Ga-site-doped InGaZnO4 (R3m, W/(W + Ga) = 6.25 at.%, N_W = 7.7×10²⁰ cm⁻³), layered crystal, Ga and Zn never sharing a layer, neutral dopant supercell, cell not relaxed after doping (undoped r2SCAN lattice), 3m site, no spin-orbit
functional: DFT (r2SCAN)
remark: not checked against measurements; another form is close in energy, and other methods may prefer it
W contribution to the conduction band minimum: 0.7 %
Ec(minority spin) − Ec(majority spin): 0.020 eV